Calculated properties

[DFT (r2SCAN)] Al4As6Ga3Sb [No. 44]: lattice constant a = 4.065 Å, lattice constant b = 4.066 Å, lattice constant c = 40.11 Å
[DFT (r2SCAN)] AlTi5 [No. 65]: bulk modulus = 116 GPa
[PET-OMat-S (machine-learned potential)] Al2AsIn6N4P3 [No. 8]: energy of formation = -0.09 eV per atom
[r2SCAN+SOC] AuS2Sc4Se [No. 10]: density of states within about 0.4 eV of the Fermi level = 0.534 states/eV per atom
[r2SCAN+D3(BJ)] ordered Sb2S1.5Se0.5Te [No. 8], substitutional Si on the Sb site (next to 6 Te), substituted fraction x = 1/12: substitution energy = 0.62 eV
[DFT (r2SCAN)] Ag2SiS3 [Cmc21], (100) surface, 17.1 Å film: calculated band gap = 2.02 eV
[r2SCAN+D3(BJ)] CsF7Sc2 [No. 65], neutral missing F atom (site 3 of 3), 30-atom cell, chemical potentials of the pure elements (remark: doubtful: it includes the strain energy of another functional's geometry): defect formation energy = 6.34 eV
[SG4] HfTiV2Ge2 [I4mm]: density of states within about 0.4 eV of the Fermi level = 0.606 states/eV per atom
[DFT (PBEsol)] Al4Ir5Ta [No. 123], substitutional Nb on the Ta site, substituted fraction x = 1/4: density of states within about 0.4 eV of the Fermi level = 0.213 states/eV per atom
[hybrid DFT (HSE06)] MgSi4Sr [No. 191]: density of states within about 0.4 eV of the Fermi level = 0.347 states/eV per atom
[DFT (r2SCAN)] Ni4Sb4Sr3 [No. 121], neutral missing Ni atom, 33-atom cell, chemical potentials of the pure elements: defect formation energy = 0.27 eV
[r2SCAN+rVV10] BRh6Ti2 [No. 225], (1 1 1) slab, 9.0 Å thick film: surface energy = 2.80 J/m²